First-principles data

Task: estimate the GGA-PBE result for Pb substituting for Ti in a sheet of Ti2Cl3Br3 (1 in 8).
Answer: length of lattice vector a 6.526 Å, thickness d from the bottommost to the topmost atom 3.134 Å, ⟨d<sub>NN</sub>⟩ (dopant site, 6-fold coordination) 2.923 Å and relative variation of the area per atom 5.555 %

Task: estimate the MACE-MPA-0 (machine-learned potential) result for substitutional mercury (HgGa) in Ga-I (substituted fraction x = 1/32).
Answer: substitution energy E<sub>sub</sub> 0.29 eV

Task: estimate the LDA result for a lead substitutional on indium (PbIn) in Sc<sub>3</sub>InGa<sub>2</sub>N<sub>6</sub> [Cm] (substituted fraction x = 1/4) (remark: doubtful).
Answer: total magnetization of the cell 0.399 μ_B and largest single-site spin moment (m<sub>max</sub>) 0.125 μ_B

Q: What does GGA-PBEsol give for WGeSi(001) surface [Cmcm] (film 11.5 angstroms in thickness)?
A: The surface energy is 2.22 J/m^2.

Q: What does GGA-PBEsol give for a platinum substitutional on gold (PtAu) in AuGaAl [R-3m] (substituted fraction x = 1/8)?
A: The length of lattice vector a is 4.260 Å, the ⟨d<sub>NN</sub>⟩ (dopant site, 8-fold coordination) is 2.553 Å and the volume change per atom is -0.681 %.

Task: estimate the HSE06@PBE result for Sn<sub>2</sub>ZnO<sub>3</sub>(100) surface [C2/m] (film 8.9 angstroms in thickness).
Answer: calculated minimum direct energy gap 2.934 eV

Q: What does GGA-PBEsol give for neutral antimony on the iron site (SbFe) in FeSb<sub>2</sub> [I4/mcm] (supercell size: 24 atoms)?
A: The electronic DOS in a window of about ±0.4 eV centered on the Fermi energy is 0.786 states/eV per atom, the spin polarisation near the Fermi level is -4.19 %, the total magnetization of the cell is 3.235 μ_B and the largest single-site spin moment (m<sub>max</sub>) is 1.790 μ_B.

Task: estimate the AM05 result for SrZnNF(100) surface [P4/nmm] (film 7.3 angstroms in thickness).
Answer: calculated bandgap 1.16 eV

Task: estimate the mBJ result for ordered Zn<sub>0.5</sub>Hg<sub>0.5</sub>S<sub>0.5</sub>Te<sub>0.5</sub> [R3m].
Answer: calculated largest energy gap near the Fermi level 0.673 eV and calculated highest occupied to lowest unoccupied eigenvalue gap 0.673 eV

Q: What does GGA-PBE give for ScCoRh [Imma]?
A: The cell volume per atom is 15.0 Å³ per atom.

Task: estimate the MS2 result for Al<sub>3</sub>As<sub>2</sub>Sb [I-4m2].
Answer: CBM effective mass 0.34 m0

Task: estimate the GGA-PBE result for NbVO<sub>5</sub>(100) surface [Pmn2<sub>1</sub>] (film 7.4 angstroms in thickness).
Answer: surface energy 0.36 J/m^2

Task: estimate the GGA-PBE result for Hf<sub>2</sub>Zr<sub>2</sub>CN<sub>3</sub>(11-20) surface [R3m] (film 8.1 angstroms in thickness).
Answer: work function φ 3.07 eV

Q: What does SevenNet-l3i5 (machine-learned potential) give for a neutral gold vacancy (VAu) (site 1 of 2) in PdAu<sub>3</sub> [I4/mmm] (in the gold-rich limit, using a cell of 32 atoms)?
A: The E<sub>f</sub> is 0.80 eV.

Task: estimate the GGA-PBE result for PdNi<sub>5</sub> [P2/m].
Answer: magnetic moment 0.60 μB/atom

Task: estimate the MACE-MPA-0 (machine-learned potential) result for a neutral Pt vacancy in a sheet of PtSe2 (36-atom cell, Pt-rich).
Answer: E<sub>f</sub> 3.28 eV

Q: What does GGA-PBE give for ordered Nb<sub>0.5</sub>Ta<sub>0.5</sub>TiO<sub>4</sub> [C2/m]?
A: The largest single-site spin moment (m<sub>max</sub>) is 0.489 μ_B.

Q: What does GGA-PBEsol give for W<sub>2</sub>CO(11-20) surface [P3m1] (film 5.9 angstroms in thickness)?
A: The surface energy is 1.29 J/m^2.

Task: estimate the LAK result for neutral vanadium on the niobium site in VNbC<sub>2</sub> [R-3m] (supercell size: 28 atoms).
Answer: electronic DOS in a window of about ±0.4 eV centered on the Fermi energy 0.451 states/eV per atom

Task: estimate the rev-vdW-DF2 result for a sheet of SnGeSe2 [Pmc21] (1 layer).
Answer: average distance from each atom to its closest neighbor 2.623 Å, thickness d from the bottommost to the topmost atom 2.700 Å, length of lattice vector a 4.089 Å and cell length b 4.397 Å

Q: What does PBE+D3(BJ) give for an oxygen substitutional on nitrogen (ON) in MgGeN<sub>2</sub> [R-3m] (substituted fraction x = 1/14) (remark: doubtful: it includes the strain energy of another functional's geometry)?
A: The substitution energy E<sub>sub</sub> is -1.40 eV.

Task: estimate the GGA-PBEsol result for ordered ZnS<sub>0.5</sub>Se<sub>0.5</sub>(11-20) surface [R3m] (film 5.8 angstroms in thickness).
Answer: E<sub>vac</sub> − E<sub>VBM</sub> 5.81 eV

Task: estimate the GGA-PBEsol result for TiSiO<sub>4</sub>(001) surface [P2<sub>1</sub>] (film 4.8 angstroms in thickness).
Answer: electron affinity χ 5.25 eV

Q: What does r²SCAN give for a platinum substitutional on ruthenium (PtRu) in RuGe [Pm-3m] (substituted fraction x = 1/16)?
A: The length of lattice vector a is 3.021 Å, the ⟨d<sub>NN</sub>⟩ (dopant site, 8-fold coordination) is 2.678 Å and the volume change per atom is 0.911 %.

Task: estimate the HSE06@PBE result for Al<sub>6</sub>As<sub>3</sub>SbP<sub>2</sub>(010) surface [Cm] (film 18.1 angstroms in thickness).
Answer: calculated bandgap 1.30 eV

Task: estimate the r²SCAN result for ZrO<sub>2</sub>(100) surface [P4<sub>2</sub>/nmc] (film 9.0 angstroms in thickness).
Answer: calculated minimum direct energy gap 3.569 eV
In the lab, ZrO2 (tetragonal, P42/nmc) shows a smallest direct gap of 5.87 eV (film, nanostructure, 5 nm layers in Al2O3 nanolaminate, Al2O3 absorption subtracted, optical transmission and reflection).

Task: estimate the PET-OMat-S (machine-learned potential) result for the (10-10) surface of ZrTiN2 [R-3m] (3.6 Å film).
Answer: surface energy 2.27 J/m^2

Task: estimate the GGA-PBE result for FeCo(010) surface [Cmmm] (film 12.1 angstroms in thickness).
Answer: magnetic moment 2.22 μB/atom

Task: estimate the GGA-PBEsol result for ordered Ge<sub>2.5</sub>Si<sub>0.5</sub>N<sub>4</sub> [I-4].
Answer: length of lattice vector a 6.770 Å and length of lattice vector c 6.712 Å

Task: estimate the SevenNet-0 (machine-learned potential) result for α-PbO2-type TiO<sub>2</sub>(001) surface (film 4.9 angstroms in thickness).
Answer: surface energy 0.74 J/m^2
In the lab, TiO2 (rutile, P42/mnm) shows a mean surface energy of 2.2 J/m² (anhydrous surface).

Q: What does PW91 give for Cs<sub>3</sub>BrI<sub>2</sub>(100) surface [Cmmm] (film 12.6 angstroms in thickness) (remark: doubtful: it includes the strain energy of another functional's geometry)?
A: The surface energy is 0.11 J/m^2.

Q: What does GGA-PBE give for MnSi<sub>2</sub>(101) surface [I4/mcm] (film 9.0 angstroms in thickness) (remark: doubtful)?
A: The surface energy is 1.69 J/m^2.